First-principles data

| compound | symmetry | theory | effective mass of electrons [m_0] |
|---|---|---|---|
| Rb<sub>3</sub>NbSeSTe<sub>2</sub> | Cm | DFT-r2SCAN | 1.06 |